formula	space group	system	method	remark	result
surface-fluorinated β-Ga₂O₃(010), 11.6 F nm⁻²	-	ligand transfer F* + SiH2Cl2 → Cl* + SiH2FCl, which hands Cl to a top Ga atom (originally bonded to 3 F and 2 O), A = 1.37 nm² per surface cell	HSE06-D3(BJ)//r2SCAN+rVV10	not checked against measurements; the ligand ends on another atom; the surface is metastable, as it has a lower form	reaction energy (from the separated reactants to the separated products) -0.81 eV; desorption energy of the gaseous product 0.13 eV
an adlayer of CN on Al-terminated Ni2Al3(10-11)	-	1.21 nm² cell	rev-vdW-DF2	not checked against measurements; the surface itself rearranges	mean formation energy per adsorbate (9.1 per nm², against CH4(g), NH3(g) and H2(g)) 2.42 eV; mean formation energy per adsorbate (9.9 per nm², against CH4(g), NH3(g) and H2(g)) 2.50 eV
Zn₄SeS₃	P4̄3m	Bi_{Zn}, atomically ordered alloy, each species in equilibrium with its pure elemental phase	r2SCAN with HSE06 band edges	not converged with the cell's size; not checked against measurements	formation energy with Fermi level in mid gap 2.65 eV; most stable charge with Fermi level in mid gap 1 e
Ga7AlAs8	F-43m	Sb on As's site, an ordered alloy, on the 16e site with 4 Ga neighbours at a mean 2.46 Å	r²SCAN	-	Bader charge of the Sb atom (defect charge 0) -0.43 e
neutral aqueous hydrolysis of MoO₂(OH)–OMoO₂OH (a cluster mimicking MoO₃) at the Mo–O bond	-	no further explicit solvent waters, etchant at 1 M, hydrolysis pathway	LC-ωPBE-D3(BJ)/SMD//B3LYP-D4	this method missed its lab check; the metal has fewer neighbors than in many solids, so may react far more easily than its film; the metal may hold too few waters; ωB97M-V's barriers on metals are below measured ones; forms with a further bridge, which can be much lower, were left out	Gibbs energy barrier at 25 °C (largest rise from the reactants or any minimum reached first) 35.2 kJ/mol; log10 of the Eyring rate per bond in s⁻¹ (25 °C, in pure water) 6.6
interstitial H near the interfaces of the ZrO₂/SiO₂ stack on Si(001)	-	1.0 Å into the amorphous ZrO₂ from interface 3, the second SiO₂/ZrO₂ interface, bound to 1 oxygen atoms in charge +1, to 2 zirconium atoms in charge -1	HSE06	one site in one model; not converged with the cell's size; its depth differs with its charge; this method missed its lab check; includes rebonding	mass-weighted displacement ΔQ between the charge states (+1/-1) 10.3 amu^½ Å
o-hafnium oxide	Pca2₁	Hᵢ-N_{O} associate, charge -1, spin 1/2, on the O site with 3 Hf at a mean 2.10 Å, about C1 symmetry, nucleus: O with 1 H at 2.00 Å and 4 Hf at 2.12 to 2.24 Å, 2.21 Å from the atom with the most spin	HSE06	this charge is never the stable one; the electron may be partly the host's own	principal ¹⁷O hyperfine value (smallest in size) -6.10 MHz; principal ¹⁷O hyperfine value (middle in size) -6.70 MHz; principal ¹⁷O hyperfine value (largest in size) -23.8 MHz; core-polarization part of the isotropic ¹⁷O hyperfine coupling 3.45 MHz
the reaction CO* → C* + O* on Al/Ru-terminated RuAl(110)	-	-	optB88-vdW//rev-vdW-DF2	the same calculation in rev-vdW-DF2 missed its lab check	activation barrier from the adsorbed reactant 1.74 eV; energy of the transition state relative to the gas-phase reactant -0.46 eV
outward diffusion of O at the Al-terminated γ-TiAl(110) surface	-	indices of the four-atom cell, the most weakly bound atom of an adsorbed layer of 10.2 O atoms/nm² (7 per cell), with the others left on the surface, from its most stable site up to 2.15 Å deep to that on the surface	rev-vdW-DF2	not checked against measurements; metastable, as a structure with another adatom moved lies lower; a lower minimum on the inner side makes the barrier from there higher; the saddle leads to a state with another adatom moved	overall barrier (without zero-point energy) 0.61 eV; zero-point correction to the barrier -0.03 eV; rate prefactor (300 °C) 8e+12 s⁻¹
wurtzite GaN	P63mc	Mg on Ga's site next to Zn on Ga's site, charge 0, spin 1, about Cs symmetry, nucleus: N with 2 Ga at 1.92 Å, 1 Zn at 2.08 Å and 1 Mg at 2.09 Å, with the most spin	r2SCAN on HSE06 geometries	probably depends on the cell's size; in a test radical the isotropic part was over 25% off the all-electron value	isotropic ¹⁴N hyperfine coupling a 15.3 MHz; axial ¹⁴N hyperfine coupling b (A∥ = a + 2b) 11.0 MHz
amorphous Ga-Zn oxide (Ga:Zn = 1:5)	-	O atom (bonded to 4 Zn at 1.96 to 2.00 Å) (the higher in coupling of 2 such), defect-free, quenched sample 4	r2SCAN with semicore states	such values missed their lab check; a learned potential made the glass; the sign means little, as η is near 1	quadrupole coupling C_Q of ¹⁷O -1.57 MHz
densified amorphous SiO2	-	reaction Si-O + H2 → Si-H + H-O of one molecule with one Si-O bond, at one 1.65 Å bond picked for a low transition state, with the attacked Si bonded to 4 O, and the leaving O to 2 Si at an angle of 124° to the bond, with the molecule beside it, before it reacts	r2SCAN+rVV10	the glass is a bond-switching model	Bader charge of the attacked Si 3.25 e; Bader charge of the leaving O -1.63 e; Bader charge of the molecule's attacking H 0.01 e; Bader charge of the transferred H 0.00 e
regular Hf atom (as a self-trapping site) near the interface of amorphous HfO2 on amorphous InGaZn4O7	-	3.4 Å from interface 2 in a-HfO₂, coordinated by 6 O	r²SCAN	one site in one model; shallow levels aren't counted	stable charge across the gap of amorphous InGaZn4O7 0.00 e
a single Au adatom on W(110) under 3% of biaxial compression	-	-	r2SCAN+rVV10	this method missed its lab check on metal adatoms	adsorption energy from the free atom (negative if bound) -4.114 eV
Si (silicon)	-	Be_{Si}, charge -1, spin 1/2, about Cs symmetry, nucleus: Si with 1 Be at 2.33 Å and 3 Si at 2.35 to 2.36 Å, with the most spin	HSE06	probably depends on the cell's size; the isotropic part lacks core polarization	isotropic ²⁹Si hyperfine coupling a -96.4 MHz; axial ²⁹Si hyperfine coupling b (A∥ = a + 2b) -28.1 MHz
diffusion of oxygen atoms along the Σ9 coincidence-site-lattice symmetric tilt boundary (114)[11̄0] in fcc copper	-	-	r²SCAN	this method missed its lab check	migration barrier of the interstitial O (along [1-10]) 0.48 eV; migration barrier of the interstitial O (along [22-1]) 1.11 eV
C	Fd-3m	Fe on C's site, charge +1, spin 1/2, about D2d symmetry, nucleus: C with 4 C at 1.51 to 1.55 Å, 2.56 Å from the atom with the most spin, mean of 8 alike	DD-PBE0 on HSE06 geometries	-	isotropic ¹³C hyperfine coupling a 4.59 MHz; axial ¹³C hyperfine coupling b (A∥ = a + 2b) 1.37 MHz; net spin on the atom (in its Voronoi cell) 0.003 electrons
wurtzite-phase GaN(0001) capacitor with SrO-terminated SrNbO₃(001) top and bottom electrodes shorted together	-	ferroelectric thickness 8 cation layers, mismatch strain applied to the cubic perovskite SrNbO₃, abrupt junctions, one domain	r2SCAN+rVV10	not checked against measurements; an electrode reconstructed	out-of-plane strain in the film's middle (relative to the bulk at the same in-plane lattice) -0.4 %
GaAs (gallium arsenide)	F4̄3m	chromium replacing gallium at the arsenic core of the Lomer edge dislocation, Burgers vector 1/2⟨110⟩, line along ⟨110⟩, glide plane (001), core structure: 5/7 ring, one defect per 16.0 Å of line	dielectric-dependent r2SCAN hybrid on r2SCAN geometries	the same calculation in r2SCAN missed its lab check in Si; may be much too strong, as the cell's other dislocations add to the shear; includes the potential of a charged line, which depends on the cell; the crystal between the cell's cores is strongly sheared	binding energy to the dislocation (positive if they attract, charge -1) 1.27 eV
AlN (aluminum nitride)	-	Sr_{Al}, charge state -1	PBEsol (partly with r2SCAN force constants) + T-matrix	not checked against measurements; the defect's scattering is probably a little low; a charged defect's resonance can depend on the cell's size	lowest resonant phonon-scattering frequency (sharp or broad, from the scattering phase shifts) 3.1 THz
GaP (space group F-43m) doped with 7.7×10²⁰ cm⁻³ C occupying 3.12% of the P sublattice	-	neutral dopants arranged periodically, fixed undoped r2SCAN cell, without spin-orbit interaction	LAK on r2SCAN geometries	the same calculation in HSE06 missed its lab check	optical effective mass (undoped host with as many holes in rigid bands) 0.486 m_e; unscreened plasma energy (undoped host with as many holes in rigid bands) 1.48 eV
the reaction Al(Cp)* → Al* + (Cp)* on Al/Cu-terminated θ-CuAl2(101)	-	-	harmonic transition-state theory on rev-vdW-DF2	this method missed its lab check on barriers	log10 of the forward rate constant in s⁻¹ (200 °C) 7.2; log10 of the forward rate constant in s⁻¹ (300 °C) 8.1; log10 of the forward rate constant in s⁻¹ (400 °C) 8.7; log10 of the backward rate constant in s⁻¹ (300 °C, per site at unit coverages) 9.5; log10 of the reaction probability per collision from the gas (300 °C) 0.0
amorphous phase of In-Ga-Zn-O with 2:3:1 cation stoichiometry	-	O atom (bonded to 1 In and 2 Ga; 3.94 Å from the defect) at an O vacancy with one H 6.0 Å away (charge -1; as H on metal; the missing O was bonded to 1 In and 2 Ga; the metals nearest to the vacant site are In at 2.0 Å, Zn at 2.3 Å, Ga at 2.5 Å, Ga at 3.0 Å and In at 3.1 Å)	LAK on r2SCAN geometries	such values missed their lab check; a learned potential made the glass; it may ionize in a larger cell; metals trap two of the electrons, and in HSE06 such forms are almost never as stable as charge +1	quadrupole coupling C_Q of ¹⁷O 5.08 MHz
Ga vacancy near the interface between HfO₂ and GaN(0001)	-	depth 1.6 Å in GaN, interface 2 = N-polar (0001̄) GaN meeting HfO₂, 4 N nearest neighbours	HSE06	one site in one model; includes a wider rearrangement of the stack; not converged with the cell's size; this method missed its lab check; includes rebonding	vertical level above valence band of GaN (charge +2 to +1) 2.52 eV; relaxation energy after the vertical transition (charge +2 to +1) 1.09 eV; vertical level above valence band of GaN (charge +1 to +2) 0.42 eV; relaxation energy after the vertical transition (charge +1 to +2) 1.01 eV; mass-weighted displacement ΔQ between the charge states (+2/+1) 5.0 amu^½ Å